Computed values

AlAs₂Ca₃LiS₂ (space group P2/m) was studied in G0W0 with spin-orbit coupling, where its theoretical band gap equals 2.3 eV. Within DFT-r2SCAN, Al₃CdCu₂PS₅ (space group P4̄) is found to have a net magnetization of 0.0 Bohr magnetons per atom.